rhombohedral Y$_{2}$ScAlO$_{6}$ (R-3), Pb atom occupying a Sc lattice site, 1 in 4
functional: MGGAC
calculated gap between filled and empty levels: 0.441 eV

ZrTiSn2Se8 (P3m1), neutral Se vacancy (site 8 of 8), 48-atom cell
functional: SCAN0
remark: doubtful: the moment doesn't fit the electron count, so bands are partly filled on this k-mesh
calculated gap between filled and empty levels: 0.000 eV
net spin moment of the cell: 1.5 μB
largest spin moment on one atom: 0.203 μB

rhombohedral Y$_{2}$GeCl$_{2}$ (R-3m), neutral vacant Cl site, 35-atom cell
functional: LDA
calculated gap between filled and empty levels: 0.000 eV

trigonal InSiTe$_{3}$ (P-31m), W atom occupying a Te lattice site, 1 in 18
functional: HSE06
remark: doubtful: the moment doesn't fit the electron count, so bands are partly filled on this k-mesh
calculated gap between filled and empty levels: 0.000 eV
net spin moment of the cell: 1 μB
largest spin moment on one atom: 0.931 μB

pyrite-type PbO$_{2}$, Bi atom occupying a Pb lattice site, 1 in 16
functional: AM05
calculated gap between filled and empty levels: 0.000 eV

orthorhombic ordered Hg$_{0.75}$Zn$_{0.25}$Te (Amm2), Al atom occupying a Hg lattice site (site 1 of 2), 1 in 12
functional: rev-vdW-DF2
calculated gap between filled and empty levels: 0.000 eV

trigonal ordered AlP$_{0.5}$As$_{0.5}$ (P3m1), neutral vacant P site (site 2 of 4), 64-atom cell
functional: HSE06
calculated gap between filled and empty levels: 0.000 eV

21R-SiC, Mn atom occupying a Si lattice site (site 1 of 7), 14.3% Mn
functional: HSE06
calculated gap between filled and empty levels: 0.000 eV
net spin moment of the cell: 3 μB
largest spin moment on one atom: 3.179 μB